- ordered BaTe$_{0.75}$S$_{0.25}$ in Pmmm, orthorhombic: r²SCAN+rVV10 hole mass along the a-axis 0.51 m_e, m*$_{h}$,b 0.85 m_e, hole effective mass along the c axis 1.1 m_e
- As2 Ba3 N1 Sr1 in Immm, orthorhombic: r²SCAN+rVV10 Fermi-level density of states 0.54 per eV per atom
- RbGdW2O8 in C2/c: r2SCAN meta-GGA ΔE$_{hull}$ 0.0 meV per atom, energy of cohesion 6.37 eV/atom, ρ$_{calc}$ 7.51 g/cm^3, spin-orbit-corrected formation energy per atom -2.743 eV/atom
- Hf2AuSi2 in P4/mbm: r2SCAN meta-GGA E$_{form}$ -0.7 eV/atom
- intermetallic YNi$_{2}$Sn$_{2}$ in I4/mmm, tetragonal: r2SCAN meta-GGA bare conduction-electron plasma energy E$_{p}$ 4.93 eV, minimum unscreened plasma energy over polarizations 4.59 eV, lowest plasmon energy 14.38 eV, solar absorptance of an opaque sample 46 %, daylight transmittance of a 10 nm film 36 %, hyperbolic spectral bandwidth Δ(ħω) 0.00 eV
- In3Te2Se in I4/mmm: r²SCAN+rVV10 mean energy of the filled tellurium 5p states measured from the Fermi level -3.52 eV, selenium 4p occupation number per atom 4.5, mean energy of the filled selenium 4p states measured from the Fermi level -3.45 eV
- intermetallic MgNiGa$_{2}$ in Cmcm, orthorhombic: r2SCAN meta-GGA interband ε$_{2}$ averaged over 800–2500 nm 32
- yttrium scandium gold nitride (Y$_{2}$ScAuN) in P4/mmm, tetragonal: r2SCAN meta-GGA L* (CIELAB colour) 72, a* value -8, colour coordinate b* 8, CIE 1976 a,b chroma 11